We ran PBEsol ΔSCF on r²SCAN+rVV10 geometries on a C atom (in C12H33HfN4; bonded to 3 H and C; C-C 1.52 Å) of reacted Hf(NEtMe)4 (turned into C12H33HfN4 (with H from the slab, on O)) on amorphous SiO2 with 4.1 OH per nm² (coverage 0.69 per nm²) (remark: not checked against measurements; one small patch, and a learned potential made the glass; the surface is metastable, as it has a lower form; other products may be lower) and found that its C 1s core-level shift vs. C bound to 3 H and another C in gas-phase TEMAH is -0.01 eV.

When a C atom (bonded to 3 F and C; one of 2 alike) of intact adsorbed hexafluoroacetylacetone (enol) on amorphous HfO2 with 6.7 F per nm² (coverage 0.84 per nm²) is calculated with HSE06 ΔSCF on r²SCAN+rVV10 geometries (remark: not checked against measurements; one small patch, and a learned potential made the glass; the surface is metastable, as it has a lower form; a bond of the surface opens), the carbon 1s core-level shift relative to C bonded to 3 F and C in hexafluoroacetylacetone vapour, averaged over 2 such atoms is -1.39 eV.

When a C atom (in C13H17HfO; bonded to H, 2 C and Hf; C-C 1.41 to 1.42 Å, C-Hf 2.55 Å; one of 4 alike) of the adsorbed product of the step O-H* + Hf(MeCp)2Me(OMe) → O-Hf(MeCp)2(OMe)* + CH4 on hydroxylated (0001) surface of α-Al₂O₃ with a bridging OH density of 15.3 nm⁻² (coverage 0.73 per nm²) is calculated with PBEsol ΔSCF on r²SCAN+rVV10 geometries (remark: not checked against measurements; the product may have lower forms), the core-level C 1s binding-energy shift (relative to C bonded to H, 2 C and Hf in gaseous Hf(MeCp)2Me(OMe), a mean over 4 such atoms) is -1.64 eV.